Simulation summary

We ran PET-MAD-S 1.6+D3(BJ) (machine-learned potential) on LaY3TeSe3At4 [Cm] and found that its ΔE_f is -1.79 eV atom⁻¹.

We ran DFT (LDA) on InAlMo2O8 [P-3m1] (+0.5% biaxial strain in the (0001) plane) and found that its calculated min. direct gap is 3.302 eV.